First-principles data

formula & space group & system & theory & result \\
\hline
monoclinic NaGe$_{2}$VO$_{6}$ & C2/c, No. 15 & - & r2SCAN+U & rms displacement at 298 K (Na, a) 0.123 Å; rms displacement at 298 K (Na, b) 0.100 Å; rms displacement at 298 K (Na, c) 0.112 Å; rms displacement at 298 K (Ge, a) 0.063 Å; rms displacement at 298 K (Ge, b) 0.069 Å; rms displacement at 298 K (Ge, c) 0.067 Å \\
tetragonal CaMg$_{6}$VO$_{8}$ & P4/mmm, No. 123 & T/K = 600 & r2SCAN+U & cubic forces at classical thermal displacements percent of harmonic 19; four phonon percent of heat carrying phonons scattering 14 \\
orthorhombic CaSi$_{2}$B$_{2}$O$_{8}$ & Pnma, No. 62 & - & r2SCAN & isochoric specific heat at 298 K 0.744 J/(g K) \\
BaAgSb & P63/mmc & - & HSE06+SOC & undoped conductivity over relaxation time (300 K) 0.0030 ×10¹⁸ per Ω m s; undoped conductivity over relaxation time (600 K) 0.19 ×10¹⁸ per Ω m s; undoped conductivity over relaxation time (900 K) 0.97 ×10¹⁸ per Ω m s \\
cubic Cu$_{3}$B$_{7}$O$_{13}$Cl & F-43c, No. 219 & - & r2SCAN & volume 8.8 Å³/atom \\
rhombohedral Ca$_{3}$LaRhO$_{6}$ & R-3c, No. 167 & T/K = 300 & r2SCAN & cubic forces at classical thermal displacements percent of harmonic 15; four phonon percent of heat carrying phonons scattering 13; tunnelling percent of conductivity 30 \\
Ag2MgSiS4 & I-42m & - & r2SCAN & rms displacement at 298 K (Ag, c) 0.146 Å; rms displacement at 298 K (Ag, perpendicular to c) 0.195 Å; rms displacement at 298 K (Mg, c) 0.140 Å; rms displacement at 298 K (Mg, perpendicular to c) 0.120 Å; rms displacement at 298 K (Si, c) 0.102 Å; rms displacement at 298 K (Si, perpendicular to c) 0.097 Å \\
NiSi64 & P-43m & electrons & HSE06+SOC & highest power factor over relaxation time (with a coefficient of at least 100 microvolt per K, 300 K) 7.8 ×10¹⁰ W/(m K² s); highest power factor over relaxation time (with a coefficient of at least 100 microvolt per K, 600 K) 26 ×10¹⁰ W/(m K² s) \\